At the r2SCAN+rVV10 level, Rb3 S3 Sn1 (space group C2/m, No. 12) shows an occupied S 3p band centre relative to the VBM of -1.50 eV.